MnBe12 (I4/mmm): theory against experiment

Density: calculated: GGA-PBEsol 2.568 g/cm³; r²SCAN 2.53 g/cm³; GGA-PBE 2.538 g/cm³; r2SCAN+rVV10 2.54 g/cm³ | expt.: 2.403 g/cm³ (X-ray density); 2.4 g/cm³ (298 K)
Lattice constant a: calculated: GGA-PBEsol 7.165 Å; GGA-PBE 7.192 Å | expt.: 7.276 Å (ThMn12 type)
Lattice constant c: calculated: GGA-PBE 4.127 Å; GGA-PBEsol 4.109 Å | expt.: 4.256 Å (ThMn12 type)